Simulation summary

lanthanum manganese iron sulfide (La3MnFeS7) (P6_3) was studied in r2SCAN, where its root-mean-square displacement of sulfur along the c axis at 298 K equals 0.101 Å and its square root of the mean-square displacement (MSD) of S along an axis normal to c at 298 K equals 0.095 Å.

Within r2SCAN, rhodium indium tin selenide (Rh3InSnSe2) (R-3m) is found to have a root-mean-square displacement of selenium along the c axis at 298 K of 0.069 Å and a square root of the mean-square displacement (MSD) of Se along an axis normal to c at 298 K of 0.092 Å.

FeZnP2O7 (P-1) was studied in r2SCAN+U, where its P a-axis RMS displacement at 298 K equals 0.074 Å, its u_rms(P) along b at 298 K equals 0.066 Å, its root-mean-square displacement of phosphorus along the c axis at 298 K equals 0.069 Å, its O a-axis RMS displacement at 298 K equals 0.098 Å, its u_rms(O) along b at 298 K equals 0.094 Å and its root-mean-square displacement of oxygen along the c axis at 298 K equals 0.097 Å.

Within r2SCAN+rVV10, rubidium silver niobium sulfide (Rb2AgNbS4) (Fddd) is found to have a Rb a-axis RMS displacement at 298 K of 0.217 Å, a u_rms(Rb) along b at 298 K of 0.188 Å, a root-mean-square displacement of rubidium along the c axis at 298 K of 0.156 Å, an Ag a-axis RMS displacement at 298 K of 0.105 Å, a u_rms(Ag) along b at 298 K of 0.184 Å and a root-mean-square displacement of silver along the c axis at 298 K of 0.233 Å.

Within r2SCAN, johachidolite (AlCaB3O7) is found to have a Ca a-axis RMS displacement at 298 K of 0.093 Å, a u_rms(Ca) along b at 298 K of 0.087 Å, a root-mean-square displacement of calcium along the c axis at 298 K of 0.087 Å, an Al a-axis RMS displacement at 298 K of 0.064 Å, a u_rms(Al) along b at 298 K of 0.053 Å and a root-mean-square displacement of aluminum along the c axis at 298 K of 0.051 Å.

Within r2SCAN, KZn4(BO3)3 (P2/c) is found to have a B a-axis RMS displacement at 298 K of 0.110 Å, a u_rms(B) along b at 298 K of 0.094 Å, a root-mean-square displacement of boron along the c axis at 298 K of 0.108 Å, an O a-axis RMS displacement at 298 K of 0.143 Å, a u_rms(O) along b at 298 K of 0.111 Å and a root-mean-square displacement of oxygen along the c axis at 298 K of 0.130 Å.

BaFe2(P2O7)2 (C2/c) was studied in r2SCAN+U, where its P a-axis RMS displacement at 298 K equals 0.067 Å, its u_rms(P) along b at 298 K equals 0.074 Å, its root-mean-square displacement of phosphorus along the c axis at 298 K equals 0.073 Å, its O a-axis RMS displacement at 298 K equals 0.097 Å, its u_rms(O) along b at 298 K equals 0.096 Å and its root-mean-square displacement of oxygen along the c axis at 298 K equals 0.102 Å.

Within r2SCAN, CuCaAs2O7 (P2_1/c) is found to have a Ca a-axis RMS displacement at 298 K of 0.090 Å, a u_rms(Ca) along b at 298 K of 0.084 Å, a root-mean-square displacement of calcium along the c axis at 298 K of 0.110 Å, a Cu a-axis RMS displacement at 298 K of 0.079 Å, a u_rms(Cu) along b at 298 K of 0.076 Å and a root-mean-square displacement of copper along the c axis at 298 K of 0.085 Å.